At the r2SCAN level, monoclinic MgTa2Rh3Sb3 [Cc] shows a distance between the nearest tantalum and rhodium atoms of 2.57 Å, a distance between the nearest rhodium and antimony atoms of 2.62 Å and a distance between the nearest magnesium and rhodium atoms of 2.75 Å.
At the r2SCAN level, tetragonal LaNi2Ge3 [I4/mmm] shows a distance between the nearest nickel and germanium atoms of 2.37 Å and a distance between the nearest lanthanum and germanium atoms of 3.15 Å.
At the r2SCAN level, Mn3Ge [I4mm] shows a smallest manganese–manganese separation d_min of 2.63 Å and a distance between the nearest manganese and germanium atoms of 2.64 Å.
According to r2SCAN+rVV10, monoclinic C4H14O6P2Sn [P2_1/c] has a distance between the nearest hydrogen and carbon atoms of 1.09 Å, a distance between the nearest hydrogen and phosphorus atoms of 1.40 Å, a distance between the nearest carbon and oxygen atoms of 1.44 Å, a distance between the nearest phosphorus and oxygen atoms of 1.51 Å and a distance between the nearest tin and carbon atoms of 2.11 Å.
At the r2SCAN+rVV10 level, monoclinic Ba6SnN2 [C2/c] shows a distance between the nearest barium and nitrogen atoms of 2.57 Å and a distance between the nearest barium and tin atoms of 3.78 Å.
According to r2SCAN+rVV10, triclinic C5H15B10IO2 [P-1] has a distance between the nearest carbon and hydrogen atoms of 1.08 Å, a distance between the nearest hydrogen and boron atoms of 1.18 Å, a distance between the nearest carbon and oxygen atoms of 1.21 Å, a smallest carbon–carbon separation d_min of 1.50 Å, a smallest boron–boron separation d_min of 1.76 Å and a distance between the nearest boron and iodine atoms of 2.18 Å.
At the r2SCAN level, Ba4Sn2O [P21/m] shows a distance between the nearest barium and oxygen atoms of 2.47 Å and a smallest tin–tin separation d_min of 3.06 Å.
According to r2SCAN, monoclinic AgIn [P2_1/m] has a smallest silver–silver separation d_min of 2.85 Å and a distance between the nearest silver and indium atoms of 2.87 Å.
According to r2SCAN+U, monoclinic Ni3Nb(PO4)4 [Pm] has a distance between the nearest phosphorus and oxygen atoms of 1.46 Å, a distance between the nearest niobium and oxygen atoms of 1.89 Å and a distance between the nearest nickel and oxygen atoms of 1.93 Å.
At the r2SCAN level, BaCoRhP2 [I-4m2] shows a distance between the nearest cobalt and phosphorus atoms of 2.28 Å, a distance between the nearest rhodium and phosphorus atoms of 2.28 Å and a distance between the nearest barium and phosphorus atoms of 3.38 Å.
According to r2SCAN, hexagonal BaLaPd8B2 [P6/mmm] has a distance between the nearest palladium and boron atoms of 2.18 Å, a smallest palladium–palladium separation d_min of 2.77 Å, a distance between the nearest lanthanum and palladium atoms of 3.14 Å and a distance between the nearest barium and palladium atoms of 3.20 Å.
At the r2SCAN level, tetragonal ZrTi2Al4 [I4/mmm] shows a smallest aluminum–aluminum separation d_min of 2.61 Å, a smallest titanium–titanium separation d_min of 2.68 Å and a distance between the nearest zirconium and aluminum atoms of 2.89 Å.
According to r2SCAN, monoclinic MnZrS3 [P2_1/m] has a distance between the nearest manganese and sulfur atoms of 2.47 Å and a distance between the nearest zirconium and sulfur atoms of 2.62 Å.
At the r2SCAN level, tetragonal ZrCuGa2 [P4/mmm] shows a distance between the nearest copper and gallium atoms of 2.82 Å and a distance between the nearest zirconium and gallium atoms of 2.82 Å.
According to r2SCAN+rVV10, Dy4N2Te3 [P21/c] has a distance between the nearest dysprosium and nitrogen atoms of 2.20 Å and a distance between the nearest dysprosium and tellurium atoms of 3.05 Å.
At the r2SCAN+rVV10 level, rhombohedral RaPb2P2 [R-3m] shows a distance between the nearest lead and phosphorus atoms of 2.82 Å and a distance between the nearest radium and phosphorus atoms of 3.28 Å.
At the r2SCAN level, Zr3Pd12In [P4/mmm] shows a distance between the nearest zirconium and palladium atoms of 2.76 Å, a smallest palladium–palladium separation d_min of 2.82 Å and a distance between the nearest palladium and indium atoms of 2.83 Å.
At the r2SCAN level, tetragonal Mg3MnPd4 [P4/mmm] shows a distance between the nearest magnesium and palladium atoms of 2.71 Å and a distance between the nearest manganese and palladium atoms of 2.71 Å.
At the r2SCAN level, monoclinic Pb2YbSbO6 [C2/m] shows a distance between the nearest antimony and oxygen atoms of 1.98 Å, a distance between the nearest ytterbium and oxygen atoms of 2.19 Å and a distance between the nearest lead and oxygen atoms of 2.59 Å.
According to r2SCAN, triclinic CuMnTe3 [P-1] has a distance between the nearest copper and tellurium atoms of 2.59 Å and a distance between the nearest manganese and tellurium atoms of 2.68 Å.
At the r2SCAN+U level, orthorhombic CrO [Cccm] shows a distance between the nearest chromium and oxygen atoms of 2.00 Å.
At the r2SCAN+rVV10 level, orthorhombic Fr2NaInBi2 [Ibam] shows a distance between the nearest indium and bismuth atoms of 3.00 Å, a distance between the nearest sodium and bismuth atoms of 3.27 Å and a distance between the nearest francium and bismuth atoms of 3.91 Å.
At the r2SCAN level, monoclinic Hf5TiN6 [C2/m] shows a distance between the nearest hafnium and nitrogen atoms of 2.23 Å and a distance between the nearest titanium and nitrogen atoms of 2.23 Å.
According to r2SCAN, CuMg2V2O8 [P21/c] has a distance between the nearest vanadium and oxygen atoms of 1.66 Å, a distance between the nearest copper and oxygen atoms of 1.92 Å and a distance between the nearest magnesium and oxygen atoms of 2.03 Å.
According to r2SCAN+rVV10, orthorhombic BaYCuTe2S [Cmcm] has a distance between the nearest copper and sulfur atoms of 2.44 Å, a distance between the nearest copper and tellurium atoms of 2.63 Å, a distance between the nearest yttrium and sulfur atoms of 2.78 Å and a distance between the nearest barium and sulfur atoms of 3.22 Å.
At the r2SCAN level, orthorhombic Y3Au2Al7 [Cmmm] shows a distance between the nearest gold and aluminum atoms of 2.47 Å and a distance between the nearest yttrium and aluminum atoms of 3.00 Å.
At the r2SCAN+rVV10 level, orthorhombic Sr3PbSe4 [Pmmm] shows a distance between the nearest strontium and selenium atoms of 3.10 Å and a distance between the nearest lead and selenium atoms of 3.11 Å.
At the r2SCAN level, GdNi5Si3 [Pnma] shows a distance between the nearest nickel and silicon atoms of 2.24 Å and a distance between the nearest gadolinium and silicon atoms of 2.92 Å.
At the r2SCAN+rVV10 level, orthorhombic RbPtUTe3 [Cmcm] shows a distance between the nearest platinum and tellurium atoms of 2.64 Å, a distance between the nearest uranium and tellurium atoms of 3.01 Å and a distance between the nearest rubidium and tellurium atoms of 3.59 Å.
At the r2SCAN+U+rVV10 level, cubic Cs2RbVBr6 [Fm-3m] shows a distance between the nearest vanadium and bromine atoms of 2.54 Å, a distance between the nearest rubidium and bromine atoms of 3.16 Å and a distance between the nearest cesium and bromine atoms of 4.04 Å.
At the r2SCAN level, tetragonal LaPt2Sb2 [P4/nmm] shows a distance between the nearest platinum and antimony atoms of 2.60 Å and a distance between the nearest lanthanum and platinum atoms of 3.41 Å.
At the r2SCAN+rVV10 level, orthorhombic Y3As2 [Pnma] shows a distance between the nearest yttrium and arsenic atoms of 2.85 Å.